Computed values

## Si0.5Ge0.5(100)-(2×1) with one Cl per dimer atom, etch step (*Si)GeCl3 + *Si-Cl → *Si-*Si + GeCl4(g), where the two that stay were already bonded before the step (GeCl4 leaving, with a neighbour's Cl; once the site has reacted with 2 Cl2), initial first coordination shell of one Ge: Cl at 2.17, 2.17, 2.17 Å and Si at 2.52 Å, in-plane cell area 1.22 nm²
r2SCAN+rVV10 results
remark: not checked against measurements; includes the strain of a crowded layer; one random arrangement of the alloy; the atom is taken from another neighbour than the equation's
reaction energy (to separated products), optimal site found: 0.22 eV

## bare Ge(100), with buckled dimers (p(2×2)), reaction Si2Cl6 → SiCl3* + SiCl3* (dissociative adsorption; SiCl3 = trichlorosilyl), 1.28 nm² cell
rev-vdW-DF2//r2SCAN+rVV10 results
remark: not checked against measurements
reaction energy from separated reactants to product: -2.06 eV

## the reaction CH3OH* + F* → CH3O* + HF* on Ir(211) precovered with 12.8 F per nm², 1.09 nm² cell
rev-vdW-DF2 results
remark: not checked against measurements; the layer rearranges into a higher form than its reference, and a lower one may exist; an adsorbed state may be short-lived
reaction energy for separately adsorbed reactants and products: 0.72 eV

## reaction of adsorbed Al(CH3)3 with adsorbed MoCl5 to form adsorbed Al(CH3)3Cl and MoCl4 on Mo(111)
r2SCAN+rVV10//rev-vdW-DF2 results
remark: this method puts whole depositions too far uphill
reaction energy for separately adsorbed reactants and products: 1.16 eV